According to HSE06 ΔSCF, an Al atom (bonded to 3 O at 1.73 to 1.75 Å and 1 N at 1.91 Å; bonded to the added N; 3.8 Å into the amorphous Al2O3 from the interface) at an O vacancy with added N (charge +2; spin moment 1 μB; 2.5 Å into the amorphous Al2O3 from the interface) in a stack of amorphous InGaZnO$_{4}$ capped with amorphous Al$_{2}$O$_{3}$ (remark: atoms' shifts narrowly missed their lab check; one small model of the interface; the mean of any spin-split line; includes a wider rearrangement of the stack; atoms move off their sites; the frozen core made Al's shifts 12% off in test molecules) has an Al 2p BE shift vs. the same atom without the defect of 0.56 eV.
According to PBEsol ΔSCF on r2SCAN geometries, an Al atom (bonded to 4 O at 1.72 to 1.92 Å; 2.7 Å from the defect's centre; 5.3 Å into the amorphous Al2O3 from the electrode's outer plane) at an O vacancy (3.8 Å into the amorphous Al2O3 from the electrode's outer plane) in a stack of a-Al$_{2}$O$_{3}$ between two TiN(001) contacts (5.2 extra O/nm²) (remark: atoms' shifts narrowly missed their lab check; one small model of the interface; the stack has a lower, rebuilt form; the shift's zero is unsure by a few tenths of an eV; the frozen core made Al's shifts 12% off in test molecules) has an Al 2p binding energy minus its average over sites 3 to 5.5 Å from the metal in amorphous Al$_{2}$O$_{3}$ without the defect of 0.73 eV, a frozen-orbital (initial-state) contribution to the Al 2p BE shift relative to the mean line of defect-free amorphous Al$_{2}$O$_{3}$ at 3–5.5 Å from the metal of 0.59 eV and a final-state binding-energy shift ΔE$_{final}$ of Al 2p w.r.t. the site average in pristine a-Al$_{2}$O$_{3}$ at a distance of 3 to 5.5 Å from the metal of 0.14 eV.
According to r2SCAN ΔSCF on HSE06 geometries, an Al atom (bonded to 4 O at 1.72 to 1.83 Å; 1.9 Å from the defect's centre; 1.8 Å into the amorphous Al2O3 from the interface) at an O vacancy (charge +2; 0.1 Å into the amorphous In3GaZn2O8 from the interface) in a stack of amorphous Al2O3 on amorphous In3GaZn2O8 (remark: atoms' shifts narrowly missed their lab check; one small model of the interface; includes a wider rearrangement of the stack; atoms move off their sites; the frozen core made Al's shifts 12% off in test molecules) has an Al 2p BE shift vs. the same atom without the defect of 0.93 eV.
According to r2SCAN ΔSCF, a complex of substitutional O on the N site and substitutional Si on the Al site in wurtzite aluminum nitride (charge 0, atom: Al with 1 O at 1.81 Å and 3 N at 1.89 to 1.91 Å, 1.8 Å from the defect) (remark: such values missed their lab check, which had only other elements) has a ΔE$_{B}$(Al 2p) relative to the perfect crystal of 0.19 eV, an initial-state Al 2p binding-energy shift with respect to the pristine crystal of 0.22 eV and a ΔE$_{B}$(Al 2p) due to final-state effects (vs. the pristine host) of -0.03 eV.
At the HSE06 ΔSCF level, an Al atom (bonded to 4 O at 1.76 to 1.83 Å; 3.3 Å from the defect's centre; 3.8 Å into the amorphous Al2O3 from the interface) at interstitial H (charge +1; 1.5 Å into the amorphous Al2O3 from the interface) in a stack of amorphous Al$_{2}$O$_{3}$ with an orthorhombic Hf$_{0.5}$Zr$_{0.5}$O$_{2}$(100) overlayer (remark: atoms' shifts narrowly missed their lab check; one small model of the interface; the alloy is an ordered stand-in; the frozen core made Al's shifts 12% off in test molecules) shows an Al 2p binding energy shift relative to the average inside the defect-free amorphous Al$_{2}$O$_{3}$ of 0.20 eV.
According to r2SCAN ΔSCF, a complex of substitutional Al on the Ti site and an O monovacancy in anatase titanium dioxide (charge +1, atom: Al with 5 O at 1.77 to 1.86 Å, part of the defect) (remark: such values missed their lab check, which had only other elements; HSE06 may give another structure) has an Al 2p BE shift referenced to the aluminum-on-titanium defect with charge -1 of 0.06 eV, an initial-state term of ΔE$_{B}$(Al 2p) (reference: Al on the Ti site, defect charge -1) of 0.04 eV and a final-state screening term in ΔE$_{B}$(Al 2p) relative to Al_Ti(q = -1) of 0.02 eV.
According to PBEsol ΔSCF on r2SCAN geometries, Zn on Al's site next to a vacancy of O in alpha-Al2O3 (space group R-3c) (charge -1, atom: Al with 5 O at 1.80 to 2.00 Å, 2.0 Å from the defect) (remark: such values missed their lab check, which had only other elements) has a ΔE$_{B}$(Al 2p) relative to the perfect crystal of -0.59 eV.
According to r2SCAN ΔSCF on HSE06 geometries, an Al atom (bonded to 4 O at 1.70 to 1.85 Å; 4.4 Å from the defect's centre; 1.2 Å into the amorphous Al2O3 from the interface) at interstitial H (charge +1; 0.4 Å into the amorphous Al2O3 from the interface) in a stack of amorphous Al2O3 on amorphous SiO2 (remark: atoms' shifts narrowly missed their lab check; one small model of the interface; the frozen core made Al's shifts 12% off in test molecules) has an Al 2p binding energy shift relative to the average inside the defect-free amorphous Al$_{2}$O$_{3}$ of 0.68 eV.
At the r2SCAN ΔSCF on HSE06 geometries level, an Al atom (bonded to 4 O at 1.71 to 1.88 Å; 5.8 Å into the amorphous Al2O3 from the interface) in a stack of As-terminated In$_{0.5}$Ga$_{0.5}$As(001) capped with Al$_{2}$O$_{3}$ (remark: atoms' shifts narrowly missed their lab check; one small model of the interface; the alloy is an ordered stand-in; the frozen core made Al's shifts 12% off in test molecules) shows a core-level shift (CLS) of Al 2p from its mean binding energy at interior sites of the amorphous Al$_{2}$O$_{3}$ of -0.36 eV.
According to PBEsol ΔSCF on HSE06 geometries, an Al atom (bonded to 4 O at 1.73 to 1.80 Å; 2.5 Å from the defect's centre; 4.2 Å into the amorphous Al2O3 from the interface at the N face (000-1) of Al0.25Ga0.75N) at an O vacancy (charge +2; 3.2 Å into the amorphous Al2O3 from the interface at the N face (000-1) of Al0.25Ga0.75N) in a stack of Al$_{2}$O$_{3}$ layer on the (0001) surface of Al$_{0.25}$Ga$_{0.75}$N (remark: atoms' shifts narrowly missed their lab check; one small model of the interface; the glass has partly ordered; includes a wider rearrangement of the stack; atoms move off their sites; the frozen core made Al's shifts 12% off in test molecules) has an Al 2p BE shift vs. the same atom without the defect of 0.52 eV, an initial-state contribution to the Al 2p core-level shift relative to the same atom without the defect of 0.46 eV and a core-hole screening contribution to the Al 2p shift with respect to the same atom in the absence of the defect of 0.06 eV.
According to PBEsol ΔSCF on r2SCAN geometries, a complex of substitutional Al on the Ga site and a Ga monovacancy in beta-gallium oxide (space group No. 12) (charge -3, on the Ga site with 4 O at 1.84 to 1.87 Å, atom: Al with 6 O at 1.87 to 1.95 Å, part of the defect) (remark: such values missed their lab check, which had only other elements) has an Al 2p BE shift referenced to the aluminum-on-gallium defect with charge 0 of -1.86 eV.
At the HSE06 ΔSCF level, an Al atom (bonded to 1 H at 1.71 Å and 5 O at 1.82 to 1.92 Å; bonded to the added H; 0.1 Å into the amorphous Al2O3 from the interface) at interstitial H (charge -1; 0.3 Å into the amorphous ZrO2 from the interface) in a stack of amorphous Al$_{2}$O$_{3}$ capped with amorphous ZrO$_{2}$ (remark: atoms' shifts narrowly missed their lab check; one small model of the interface; the frozen core made Al's shifts 12% off in test molecules) shows an Al 2p BE shift vs. the same atom without the defect of -0.64 eV.
According to r2SCAN ΔSCF, an Al atom (bonded to 4 O at 1.74 to 1.79 Å; 2.9 Å into the amorphous Al2O3 from the electrode's outer plane) in a stack of metal-insulator-metal structure with Pt(111) electrodes and an amorphous Al$_{2}$O$_{3}$ dielectric (remark: atoms' shifts narrowly missed their lab check; one small model of the interface; the shift's zero is unsure by a few tenths of an eV; the frozen core made Al's shifts 12% off in test molecules) has an Al 2p peak shift toward higher binding energy from the average position in a-Al$_{2}$O$_{3}$ at 3 to 5.5 Å from the metal surface of -0.36 eV.
At the PBEsol ΔSCF on r2SCAN geometries level, an Al atom (bonded to 4 O at 1.69 to 1.81 Å; 5.4 Å into the amorphous Al2O3 from the electrode's outer plane) in a stack of W(110)/a-Al$_{2}$O$_{3}$/W(110) stack with 6.2 extra O atoms per nm² (remark: atoms' shifts narrowly missed their lab check; one small model of the interface; the stack has a lower, rebuilt form; the shift's zero is unsure by a few tenths of an eV; the frozen core made Al's shifts 12% off in test molecules) shows an Al 2p peak shift toward higher binding energy from the average position in a-Al$_{2}$O$_{3}$ at 3 to 5.5 Å from the metal surface of -0.47 eV, an Al 2p ΔBE (initial state only, vs. the a-Al$_{2}$O$_{3}$ average taken 3–5.5 Å from the metal) of -0.71 eV and a final-state screening component of the Al 2p XPS shift relative to the mean line 3–5.5 Å into the amorphous Al$_{2}$O$_{3}$ from the metal of 0.24 eV.
According to PBEsol ΔSCF on HSE06 geometries, an Al atom (bonded to 4 O at 1.70 to 1.80 Å; 1.8 Å from the defect's centre; 3.3 Å into the amorphous Al2O3 from the interface) at an O vacancy (charge +2; 5.1 Å into the amorphous Al2O3 from the interface) in a stack of amorphous InGaZn$_{4}$O$_{7}$ capped with amorphous Al$_{2}$O$_{3}$ (remark: atoms' shifts narrowly missed their lab check; one small model of the interface; includes a wider rearrangement of the stack; the frozen core made Al's shifts 12% off in test molecules) has an Al 2p binding energy shift relative to the average inside the defect-free amorphous Al$_{2}$O$_{3}$ of 0.63 eV, an Al 2p initial-state shift with respect to the average binding energy in the interior of the amorphous Al$_{2}$O$_{3}$ without the defect of 0.60 eV and a final-state shift ΔE$_{FS}$(Al 2p) vs. the mean line inside a-Al$_{2}$O$_{3}$ without the defect of 0.03 eV.
At the PBEsol ΔSCF on HSE06+D3(BJ) geometries level, an Al atom (bonded to 4 O at 1.70 to 1.86 Å; 1.6 Å into the amorphous Al2O3 from the interface) in a stack of a-Al$_{2}$O$_{3}$ on SnO(001) (remark: atoms' shifts narrowly missed their lab check; one small model of the interface; the frozen core made Al's shifts 12% off in test molecules) shows a core-level shift (CLS) of Al 2p from its mean binding energy at interior sites of the amorphous Al$_{2}$O$_{3}$ of -0.21 eV, an Al 2p binding energy shift without final-state screening, measured from the average line inside the amorphous Al$_{2}$O$_{3}$ of -0.04 eV and a total minus initial-state Al 2p core-level shift (both relative to the mean line inside the amorphous Al$_{2}$O$_{3}$) of -0.17 eV.
According to PBEsol ΔSCF on HSE06 geometries, an Al atom (bonded to 5 O at 1.77 to 2.06 Å; 3.4 Å into the amorphous Al2O3 from the interface) in a stack of amorphous InGa$_{3}$Zn$_{2}$O$_{8}$ capped with amorphous Al$_{2}$O$_{3}$ (remark: atoms' shifts narrowly missed their lab check; one small model of the interface; the frozen core made Al's shifts 12% off in test molecules) has a core-level shift (CLS) of Al 2p from its mean binding energy at interior sites of the amorphous Al$_{2}$O$_{3}$ of 0.26 eV, an Al 2p binding energy shift without final-state screening, measured from the average line inside the amorphous Al$_{2}$O$_{3}$ of 0.28 eV and a total minus initial-state Al 2p core-level shift (both relative to the mean line inside the amorphous Al$_{2}$O$_{3}$) of -0.02 eV.
At the r2SCAN ΔSCF level, a complex of Al on a lattice site and interstitial O in alpha-germanium (at the measured lattice, charge -1, atom: Al with 1 O at 1.69 Å and 3 Ge at 2.41 to 2.43 Å, part of the defect) (remark: such values missed their lab check, which had only other elements; one k-point can split like atoms by about 0.3 eV) shows an Al 2p BE shift referenced to the aluminum-on-germanium defect with charge -1 of -0.12 eV, an initial-state term of ΔE$_{B}$(Al 2p) (reference: Al on the Ge site, defect charge -1) of -0.43 eV and a final-state screening term in ΔE$_{B}$(Al 2p) relative to Al_Ge(q = -1) of 0.31 eV.
According to PBEsol ΔSCF on HSE06 geometries, an Al atom (bonded to 3 O at 1.68 to 1.73 Å; 2.0 Å from the defect's centre; 4.6 Å into the amorphous Al2O3 from the interface at the Ga face (0001) of GaN) at an O vacancy (charge +2; 4.8 Å into the amorphous Al2O3 from the interface at the Ga face (0001) of GaN) in a stack of Al2O3 on GaN(0001) (remark: atoms' shifts narrowly missed their lab check; one small model of the interface; the glass has partly ordered; includes a wider rearrangement of the stack; a final state kept from drawing electrons into an empty level; the frozen core made Al's shifts 12% off in test molecules; not converged with the cell's size) has an Al 2p binding energy shift relative to the average inside the defect-free amorphous Al$_{2}$O$_{3}$ of 1.47 eV and an Al 2p initial-state shift with respect to the average binding energy in the interior of the amorphous Al$_{2}$O$_{3}$ without the defect of 1.44 eV.
At the HSE06 ΔSCF level, an Al atom (bonded to 4 O at 1.75 to 1.82 Å; 6.2 Å into the amorphous Al2O3 from the interface) in a stack of In-terminated InP(001) capped with Al$_{2}$O$_{3}$ (remark: atoms' shifts narrowly missed their lab check; one small model of the interface; the frozen core made Al's shifts 12% off in test molecules) shows a core-level shift (CLS) of Al 2p from its mean binding energy at interior sites of the amorphous Al$_{2}$O$_{3}$ of 0.18 eV.
At the HSE06 ΔSCF on r2SCAN geometries level, Al on Si's site next to Mg on Si's site in α-quartz SiO2 (space group P3221) (charge -1, atom: Al with 4 O at 1.69 to 1.88 Å, part of the defect) (remark: such values missed their lab check, which had only other elements) shows an Al 2p BE shift referenced to the aluminum-on-silicon defect with charge -1 of 0.99 eV.
At the PBEsol ΔSCF on HSE06 geometries level, an Al atom (bonded to 4 O at 1.71 to 1.72 Å; 2.2 Å from the defect's centre; 1.5 Å into the amorphous Al2O3 from the interface) at an O vacancy (charge +2; 1.9 Å into the amorphous Al2O3 from the interface) in a stack of amorphous Al$_{2}$O$_{3}$ capped with amorphous HfO$_{2}$ (remark: atoms' shifts narrowly missed their lab check; one small model of the interface; includes a wider rearrangement of the stack; the frozen core made Al's shifts 12% off in test molecules) shows an Al 2p BE shift vs. the same atom without the defect of 0.28 eV, an initial-state contribution to the Al 2p core-level shift relative to the same atom without the defect of 0.24 eV and a core-hole screening contribution to the Al 2p shift with respect to the same atom in the absence of the defect of 0.04 eV.
At the HSE06 ΔSCF level, an Al atom (bonded to 3 O at 1.80 to 1.83 Å and 1 As at 2.41 Å; 1.3 Å into the amorphous Al2O3 from the interface) in a stack of As-terminated GaAs(001) capped with Al$_{2}$O$_{3}$ (remark: atoms' shifts narrowly missed their lab check; one small model of the interface; the frozen core made Al's shifts 12% off in test molecules) shows a core-level shift (CLS) of Al 2p from its mean binding energy at interior sites of the amorphous Al$_{2}$O$_{3}$ of -0.55 eV.
According to PBEsol ΔSCF on r2SCAN geometries, a complex of substitutional Al on the Hf site and interstitial H in monoclinic hafnium oxide (charge -2, atom: Al with 6 O at 1.84 to 2.23 Å, part of the defect) (remark: such values missed their lab check, which had only other elements) has an Al 2p BE shift referenced to the aluminum-on-hafnium defect with charge -1 of -0.39 eV.
According to HSE06 ΔSCF on r2SCAN geometries, a complex of substitutional Al on the Zr site and substitutional Al on the Zr site in ordered Hf$_{0.5}$Zr$_{0.5}$O$_{2}$ (space group No. 7) (polar orthorhombic phase, Hf and Zr in alternate (001) planes, charge -2, atom: Al with 6 O at 1.90 to 2.15 Å, part of the defect) (remark: such values missed their lab check, which had only other elements) has an Al 2p BE shift referenced to the aluminum-on-hafnium defect with charge -1 of -0.23 eV.
According to HSE06 ΔSCF on r2SCAN geometries, Al on Sn's site next to Nb on Sn's site in rutile SnO2 (space group P42/mnm) (charge 0, atom: Al with 6 O at 1.91 to 2.09 Å, part of the defect) (remark: such values missed their lab check, which had only other elements) has an Al 2p BE shift referenced to the aluminum-on-tin defect with charge -1 of 0.76 eV.
At the r2SCAN ΔSCF level, an Al atom (bonded to 4 O at 1.72 to 1.83 Å; 5.0 Å into the amorphous Al2O3 from the electrode's outer plane) in a stack of Mo(110)/a-Al$_{2}$O$_{3}$/Mo(110) stack with 6.2 extra O atoms per nm² (remark: atoms' shifts narrowly missed their lab check; one small model of the interface; the stack has a lower, rebuilt form; the shift's zero is unsure by a few tenths of an eV; the frozen core made Al's shifts 12% off in test molecules) shows an Al 2p peak shift toward higher binding energy from the average position in a-Al$_{2}$O$_{3}$ at 3 to 5.5 Å from the metal surface of -0.17 eV.
At the PBEsol ΔSCF on r2SCAN geometries level, a complex of substitutional Al on the Ga site and substitutional Mg on the Zn site in IGZO (space group No. 10) (Ga and Zn ordered in rows, charge 0, atom: Al with 5 O at 1.80 to 2.08 Å, part of the defect) (remark: such values missed their lab check, which had only other elements) shows an Al 2p BE shift referenced to the aluminum-on-gallium defect with charge 0 of -0.01 eV.
At the r2SCAN ΔSCF on HSE06 geometries level, an Al atom (bonded to 6 O at 1.86 to 2.06 Å; 5.2 Å into the amorphous Al2O3 from the interface) in a stack of Al2O3 on Ga-terminated GaSb(001) (remark: atoms' shifts narrowly missed their lab check; one small model of the interface; the frozen core made Al's shifts 12% off in test molecules) shows a core-level shift (CLS) of Al 2p from its mean binding energy at interior sites of the amorphous Al$_{2}$O$_{3}$ of -0.37 eV.
At the HSE06 ΔSCF on r2SCAN geometries level, Al on Zr's site next to F on O's site in monoclinic ZrO2 (space group P21/c) (charge 0, on the O site with 3 Zr at 2.05 to 2.16 Å, atom: Al with 5 O at 1.84 to 2.00 Å and 1 F at 2.36 Å, part of the defect) (remark: such values missed their lab check, which had only other elements) shows an Al 2p BE shift referenced to the aluminum-on-zirconium defect with charge -1 of 0.29 eV.